DFT results

crystal & symmetry & system & functional & remark & result \\
\hline
GaN & - & defect pair of Ca on the Ga site and Mg on the Ga site ($\mathrm{Ca_{Ga}}$–$\mathrm{Mg_{Ga}}$) & DFT-HSE06 & the host may rearrange around Ca_Ga–Mg_Ga(+1) & net spin magnetic moment m$_{s}$ at defect charge +1 1 Bohr magnetons \\
KNH$_{2}$SO$_{3}$ & Pbcm & (010) face, outermost layer 2 O, subsurface 2 H & DFT-r2SCAN & - & surface energy per unit area 0.17 J/m2 \\
InSn2SbSe5 & Cmc21 & - & r²SCAN+rVV10 & - & theoretical bandgap 0.94 eV \\
sillimanite-type LiZn(SO$_{4}$)F & - & (001) face, outermost layer 2 O, subsurface Zn, from the bulk band edges & DFT-HSE06 & - & ionisation energy 8.59 eV \\